Simulation summary

formula & system & theory & remark & Hf-177 isotropic HFCC [MHz] & axial part (A∥ − A_iso)/2 of the ¹⁷⁷Hf hyperfine tensor [MHz] \\
\hline
monoclinic HfO2 & Sr_{Hf}–F_{O} complex, charge 0, spin 1/2, on the O site with 3 Hf at a mean 2.08 Å, about C1 symmetry, nucleus: Hf with 7 O at 1.97 to 2.32 Å, 2.1 Å from the atom with the most spin & HSE06 & this charge is never the stable one; the isotropic part lacks core polarization & -23.4 & -1.10 \\